Computed values

CMo (space group P-6m2), copper diffusing interstitially
functional: r2SCAN
net Bader charge of the Cu atom in the transition state: -0.07 e
μ(Cu) at the transition state: 0.0 μB
relaxation volume at the saddle point: 14.0 Å^3
shortest Cu-C interatomic distance at the saddle point: 1.98 Å
shortest Cu-Mo interatomic distance at the saddle point: 2.24 Å

Ru(0001)-p(2×2)-O (θ = 1/4, hcp sites), surface O atom (bonded to Ru, and to Si of the adsorbate; 0.9 Å above the adsorbate-free surface's top heavy atom) beside reacted SiI4 (split into ISi (on O and Ru) and 3 × I (on Ru)), at a coverage of 0.99/nm²
functional: r²SCAN on r²SCAN+rVV10 geometries
remark: other products may be lower
O Bader charge (ground state): -1.33 e
final-state partial charge on O from Bader analysis, including the charge of the core hole: -0.86 e

Al2O3 on (001)-oriented Si, O atom (bonded to 3 Al at 1.75 to 1.85 Å; 7.1 Å into the amorphous Al2O3 from the interface) in a stack
functional: HSE06 ΔSCF
remark: atoms' shifts narrowly missed their lab check; one small model of the interface
O 1s binding energy shift relative to the average inside the amorphous Al2O3: 0.43 eV

amorphous HfO2 with 6.7 OH/nm², reaction C3H9OSi* + H* → C3H10OSi at a full inhibitor layer of chlorotrimethylsilane (bound by SiMe3Cl + H* → SiC3H9* + HCl; 2.5 per nm²), 1.19 nm² surface unit cell
functional: transition-state theory on optB88-vdW//r²SCAN+rVV10
remark: r2SCAN+rVV10 missed its lab check on layers' densities and losses; one patch of a glass that a learned potential made
Arrhenius activation energy of the forward reaction at 250 °C: 0.65 eV
decadic logarithm of the rate constant for the forward step in s⁻¹ at 250 °C: 6.1
Arrhenius activation energy for desorption of the gaseous product at 250 °C: 1.44 eV
common logarithm of k_des in s⁻¹ for the volatile product at 250 °C: 4.5

the reaction H2O* → OH* + H* on Co/Si-terminated CoSi(100)
functional: rev-vdW-DF2
remark: not checked against measurements
reaction energy with each species adsorbed separately: -0.40 eV

bimolecular oxidative-addition reaction between IrCl(CO)3(g) and NH3(g) producing IrH(NH2)Cl(CO)3(g)
functional: transition-state theory with Eckart tunneling on r²SCAN-D4//ωB97X-D3(BJ)
remark: the same calculation in ωB97M-V missed its lab check on rates; may be far slower at low pressure
decadic logarithm of the reaction rate constant in cm³ per molecule per second at 100 °C in the high-pressure limit: -34.2
decadic logarithm of the reaction rate constant in cm³ per molecule per second at 200 °C in the high-pressure limit: -29.9
decadic logarithm of the reaction rate constant in cm³ per molecule per second at 300 °C in the high-pressure limit: -27.0
decadic logarithm of the reaction rate constant in cm³ per molecule per second at 400 °C in the high-pressure limit: -24.9

α-cristobalite SiO2(101) surface with a single-silanol density of 4.9 nm⁻², reaction O-Ru(EtCp)* + H2O + H2O → O-Ru(OH)* + EtCpH + H2O (co-reactant's ligand exchange; following O-H* + Ru(EtCp)(dmpd) → O-Ru(EtCp)* + Hdmpd; the grafted Ru is bonded to one O and one OH of the surface; dmpd = 2,4-dimethylpentadienyl), surface cell area 1.63 nm²
functional: r²SCAN+rVV10
ZPE correction to the activation barrier, relative to the adsorbed state: -0.19 eV
ΔE_ZPE of the TS with respect to the separated reactants: 0.06 eV
zero-point correction to the co-adsorption energy of both molecules before reaction: 0.25 eV

bare amorphous InGaZnO4, C atom (in C6H15InN; bonded to 3 H and In) of reacted (3-dimethylaminopropyl)dimethylindium (split into C6H15InN (on O) and CH3 (on In)), coverage 0.86 per nm²
functional: r²SCAN ΔSCF on r²SCAN+rVV10 geometries
remark: not checked against measurements; one small patch, and a learned potential made the glass; other products may be lower
core-level C 1s binding-energy shift (relative to C bonded to 3 H and In in gaseous InMe2(dmp)): 0.87 eV
initial-state part of the C 1s shift (relative to C bonded to 3 H and In in gaseous InMe2(dmp)): 1.90 eV
final-state (screening) part of the C 1s shift (relative to C bonded to 3 H and In in gaseous InMe2(dmp)): -1.03 eV